Computed values

Formula & System & Theory & Remark & Result \\
\hline
Mo(CH2CHCHCH2)(CH2CHCCH2)(ads) → Mo(CH2CHCHCH2)(ads) + CH2CHCCH2(ads) on Mo(110) & - & harmonic transition-state theory on optB88-vdW//rev-vdW-DF2 & the same calculation in rev-vdW-DF2 missed its lab check on barriers; the barrier may be far too high, as the path may not begin at the reactant's lowest pose & log10(k_f/s⁻¹) at 200 °C 2.5; log10(k_f/s⁻¹) at 300 °C 4.6; log10(k_f/s⁻¹) at 400 °C 6.1; 300 °C reverse rate constant per site at unit coverages, log10(k/s⁻¹) 1.4 \\
CH2CCH2* → CH2CCH* + H* on Ru(10-11) & - & harmonic transition-state theory on optB88-vdW//rev-vdW-DF2 & the same calculation in rev-vdW-DF2 missed its lab check on barriers & log10(k_f/s⁻¹) at 200 °C 11.7; log10(k_f/s⁻¹) at 300 °C 12.0; log10(k_f/s⁻¹) at 400 °C 12.1; 300 °C reverse rate constant per site at unit coverages, log10(k/s⁻¹) 7.1; log10 of the fraction of gas-phase collisions with the surface that lead to reaction at 300 °C 0.0 \\
CH2NH2* → CH2* + NH2* on Al/Rh-terminated RhAl(110) & - & harmonic transition-state theory on optB88-vdW//rev-vdW-DF2 & the same calculation in rev-vdW-DF2 missed its lab check on barriers & log10(k_f/s⁻¹) at 200 °C 2.2; log10(k_f/s⁻¹) at 300 °C 4.2; log10(k_f/s⁻¹) at 400 °C 5.6; 300 °C reverse rate constant per site at unit coverages, log10(k/s⁻¹) 4.7 \\
loss of one H atom from adsorbed NH3 to the Rh(111) surface, leaving NH2* and H*, at a CH2CHCH2 precoverage of 3.0 per nm² & 1.01 nm² cell & harmonic transition-state theory on RPBE//rev-vdW-DF2 & - & log10(k_f/s⁻¹) at 200 °C 2.0; log10(k_f/s⁻¹) at 300 °C 4.1; log10(k_f/s⁻¹) at 400 °C 5.5; 300 °C reverse rate constant per site at unit coverages, log10(k/s⁻¹) 4.9; log10 of the reactive sticking coefficient at 300 °C, neglecting site blocking by the layer -12.7 \\
N(CH3)3 loss from AlH3(N(CH3)3)* to give AlH3* + N(CH3)3* on Al3Ta(110) (Al-terminated) & - & harmonic transition-state theory on rev-vdW-DF2 & this method missed its lab check on barriers & log10(k_f/s⁻¹) at 200 °C 7.3; log10(k_f/s⁻¹) at 300 °C 8.3; log10(k_f/s⁻¹) at 400 °C 9.1; 300 °C reverse rate constant per site at unit coverages, log10(k/s⁻¹) 6.1; log10 of the fraction of gas-phase collisions with the surface that lead to reaction at 300 °C 0.0 \\
Ir(211): SiH3OC(CF3)(CHC(CF3)(O))* -> SiH2OC(CF3)(CHC(CF3)(O))* + H* & - & harmonic transition-state theory on rev-vdW-DF2 & this method missed its lab check on barriers; it probably has a faster way to split; the saddle is mainly another motion than the bond's breaking & log10(k_f/s⁻¹) at 200 °C 12.1; log10(k_f/s⁻¹) at 300 °C 12.2; log10(k_f/s⁻¹) at 400 °C 12.2; log10 of the fraction of gas-phase collisions with the surface that lead to reaction at 300 °C 0.0 \\
SiCl3OCH(CH2N(CH3)2)(CH3)* → dmap* + SiCl3* on Ni-terminated δ-Ni2Si(100) (b < a < c) & dmap: 1-dimethylamino-2-propoxide & harmonic transition-state theory on rev-vdW-DF2 & this method missed its lab check on barriers; it probably has a faster way to split; DFT didn't follow the whole path & log10(k_f/s⁻¹) at 200 °C 3.9; log10(k_f/s⁻¹) at 300 °C 5.3; log10(k_f/s⁻¹) at 400 °C 6.4; 300 °C reverse rate constant per site at unit coverages, log10(k/s⁻¹) -1.4; log10 of the fraction of gas-phase collisions with the surface that lead to reaction at 300 °C 0.0 \\
the reaction CH3CH2CH* → CH3CH2C* + H* on Si-terminated IrSi(011) (axes b < a < c) & - & harmonic transition-state theory on RPBE//rev-vdW-DF2 & - & log10(k_f/s⁻¹) at 200 °C 2.2; log10(k_f/s⁻¹) at 300 °C 4.1; log10(k_f/s⁻¹) at 400 °C 5.5; 300 °C reverse rate constant per site at unit coverages, log10(k/s⁻¹) 6.6 \\